{"compound": "HfSiO4", "space_group": "I41/amd", "method": "HSE", "optical permittivity ε_opt": 3.53, "minimum optical phonon frequency at q = 0 [cm-1]": 150, "maximum zone-center phonon frequency with LO-TO splitting [cm-1]": 1118, "average frequency of the IR-active modes [cm-1]": 287, "observed": "HfSiO4 (phase not stated): electronic permittivity = 3.8"}
{"compound": "Cu3PSe2S2", "space_group": "Pmn21", "method": "r²SCAN", "optical permittivity ε_opt": 10.15, "minimum optical phonon frequency at q = 0 [cm-1]": 51, "maximum zone-center phonon frequency with LO-TO splitting [cm-1]": 436, "average frequency of the IR-active modes [cm-1]": 163}
{"compound": "β-nickel diphosphate", "method": "HSE06, on the structure from r2SCAN+U", "optical permittivity ε_opt": 3.10}
{"compound": "MgLiBN₂", "space_group": "I4̄m2", "method": "r2SCANh", "optical permittivity ε_opt": 2.94, "minimum optical phonon frequency at q = 0 [cm-1]": 260, "maximum zone-center phonon frequency with LO-TO splitting [cm-1]": 1884}
{"compound": "InLiGe₂Se₆", "space_group": "Cc", "method": "HSEsol", "optical permittivity ε_opt": 5.79, "minimum optical phonon frequency at q = 0 [cm-1]": 35, "maximum zone-center phonon frequency with LO-TO splitting [cm-1]": 333}
{"compound": "PdCaF₄", "space_group": "I4/mcm", "method": "r²SCAN", "optical permittivity ε_opt": 2.78}
{"compound": "LiBeAs", "space_group": "F-43m", "method": "r2SCANh", "optical permittivity ε_opt": 7.83, "minimum optical phonon frequency at q = 0 [cm-1]": 385, "maximum zone-center phonon frequency with LO-TO splitting [cm-1]": 464}
{"compound": "GaSiO₃", "space_group": "P3̄1m", "method": "r2SCAN0", "optical permittivity ε_opt": 3.09, "minimum optical phonon frequency at q = 0 [cm-1]": 198, "maximum zone-center phonon frequency with LO-TO splitting [cm-1]": 983}
{"compound": "MgAg₂GeSe₄", "space_group": "Pc", "method": "r2SCANh", "optical permittivity ε_opt": 6.19, "minimum optical phonon frequency at q = 0 [cm-1]": 27, "maximum zone-center phonon frequency with LO-TO splitting [cm-1]": 311}
{"compound": "Be₃BaO₄", "space_group": "P6̄2c", "method": "HSE", "optical permittivity ε_opt": 3.09, "minimum optical phonon frequency at q = 0 [cm-1]": 90, "maximum zone-center phonon frequency with LO-TO splitting [cm-1]": 1068}
{"compound": "CaTi2SnO6", "space_group": "Amm2", "method": "r2SCANh", "optical permittivity ε_opt": 4.77, "minimum optical phonon frequency at q = 0 [cm-1]": 112, "maximum zone-center phonon frequency with LO-TO splitting [cm-1]": 912}
{"compound": "potassium dititanate (K₂Ti₂O₅)", "space_group": "C2/m", "method": "HSE", "optical permittivity ε_opt": 3.13, "minimum optical phonon frequency at q = 0 [cm-1]": 2, "maximum zone-center phonon frequency with LO-TO splitting [cm-1]": 962}